Simulation summary

La$_{3}$TiAl$_{2}$O$_{9}$ [No. 123] by DFT (PBEsol) => volume 11 Å³ per atom
Cd2SSe [P3m1], +1.5% uniaxial strain along [0001] by r2SCAN+D4 => volume 27 Å³ per atom
NaKCl2 [R-3m] by LAK => volume 26 Å³ per atom
Mn$_{2}$S$_{3}$O$_{8}$ [No. 15] by PBE+U => volume 17 Å³ per atom